First-principles data

With PBE0-D3(BJ)//ωB97X-D3(BJ), we obtain for gaseous Mg(NH2)2 (name: diamidomagnesium) (remark: not checked against measurements) a vertical ionization energy of 8.24 eV, an adiabatic ionization energy of 8.23 eV, an adiabatic electron affinity of 0.27 eV and an anion vertical detachment energy of 0.82 eV.
With r²SCAN+rVV10//rev-vdW-DF2, we obtain for breakdown of CH3N(CH2)NH2 already adsorbed on molybdenum (110) into CH3NCH2* and NH2* (remark: the same calculation in rev-vdW-DF2 missed its lab check) an activation barrier from the adsorbed reactant of 0.46 eV.
With DFT (r2SCAN), we obtain for an O atom (bonded to 2 In and 1 Ga; to 2 In and 2 Ga without the defect; 3.87 Å from the defect) at interstitial H (charge +1; as a hydroxyl; nearest metals Zn at 2.4 Å, Ga at 2.5 Å, In at 2.6 Å, In at 2.7 Å and In at 2.7 Å) in amorphous In-Ga-Zn-O (In:Ga:Zn = 2:1:1) (remark: not checked against measurements; a learned potential made the glass; without the cell's charged background, about 0.2 eV higher per unit of positive charge; with the core hole its sign may differ) an initial-state O 1s binding-energy shift (relative to its element's mean in the defect-free film) of -0.17 eV and an initial-state O 1s binding-energy shift (relative to the same atom without the defect) of -0.06 eV.
With rev-vdW-DF2, we obtain for SiClOH* → SiOH* + Cl* on the Si-terminated Mo3Si(110) surface a Si-Cl distance in the transition state (breaking bond) of 2.99 Å, a magnitude of the transition state's imaginary frequency (rigid slab) of 133 cm-1, a net Bader charge on the adsorbate in the transition state of -0.47 e and a zero-point correction to the forward barrier of -0.04 eV.